Q: What does ωB97X-D3(BJ) give for the protonolysis reaction IrCl₃(g) + HI(g) → IrCl₂I(g) + HCl(g)?
A: The length of the newly formed Ir–I bond in the first product is 2.47 angstrom, the Mayer's bond order for the new iridium-iodine bond in the first-listed product is 1.21, the Hirshfeld charge of Ir in the first product is 0.20 e, the length of the newly formed H–Cl bond in the second product is 1.28 angstrom and the Mayer bond order (MBO) of the newly formed H–Cl bond in the second product is 0.99.

Q: What does ωB97X-D3(BJ) give for the gas-phase ligand exchange Ir(acac)(CO)2 + SiH2I2 → IrI(CO)2 + SiH2IOC(CH3)(CHC(CH3)(O)) (acac: acetylacetonate)?
A: The length of the newly formed Ir–I bond in the first product is 2.52 angstrom, the Mayer's bond order for the new iridium-iodine bond in the first-listed product is 1.04, the Hirshfeld charge of Ir in the first product is 0.05 e, the length of the newly formed Si–O bond in the second product is 1.72 angstrom, the Mayer bond order (MBO) of the newly formed Si–O bond in the second product is 1.44 and the Hirshfeld charge on Si in the second product is 0.33 e.

Task: estimate the ωB97X-D3(BJ) result for the gas-phase protolysis Ir(acac)(cod) + HI → Ir(cod)I + Hacac (Hacac: acetylacetone (enol), acac: acetylacetonate, cod: 1,5-cyclooctadiene).
Answer: length of the newly formed Ir–I bond in the first product 2.57 angstrom, Mayer's bond order for the new iridium-iodine bond in the first-listed product 0.88, Hirshfeld charge of Ir in the first product 0.19 e, length of the newly formed H–O bond in the second product 1.01 angstrom and Mayer bond order (MBO) of the newly formed H–O bond in the second product 0.86

Q: What does PBE0-D3(BJ) give for gaseous IrI (remark: spin-orbit coupling is treated only roughly)?
A: The Ir-I bond length (central atom to ligand) is 2.448 angstrom, the intrinsic atomic orbital charge on the central Ir is 0.16 e and the QTAIM charge on the central Ir is 0.11 e.